- monoclinic Cd2Zn2PSeSBr (space group Pc): DD-r2SCANH with spin-orbit coupling computed electronic band gap 2.59 eV
- triclinic NiMo2O7 (nickel molybdenum oxide) (space group P-1): r2SCAN+U+rVV10 mass density 5.40 g/cc, ΔE vs. competing phases 41 meV per atom
- hexagonal LaCuSi (lanthanum copper silicide) (space group P6_3/mmc), (0001)-oriented surface: r²SCAN WF 1.75 eV
- pyrochlore Yb2Ge2O7: HSE computed electronic band gap 4.58 eV
- tetragonal Nb4N3: r²SCAN magnetization M 0.00 μB/atom
- trigonal Na2AgTiCl6 (sodium silver titanium chloride) (space group P-31c): r²SCAN volume per atom 24.5 A^3/atom
- tetragonal YScSb (yttrium scandium antimonide) (space group P4/nmm): r²SCAN volume per atom 25.7 A^3/atom
- MgMnCr5Te8 (space group C2/m): r²SCAN volume per atom 25.0 A^3/atom
- monoclinic RaSc8As4Se6 (space group P2/m): r²SCAN formation energy per atom -1.82 eV/atom
- Ti3AlGeSi4 (space group Cmcm): r²SCAN volume per atom 14.7 A^3/atom
- tetragonal HfZrIr2Sb2 (hafnium zirconium iridium antimonide) (space group P-4m2), (001)-oriented surface: r²SCAN (remark: may be polar) surface energy 2.01 J/m2
- triclinic Sn7Nb12O44 (tin niobium oxide) (space group P-1), ion: Cu, by: interstitial, directions: 1: a learned potential (on structures that it relaxed and DFT didn't) copper interstitial migration energy along the most favorable pathway (machine-learning potential) 1.96 eV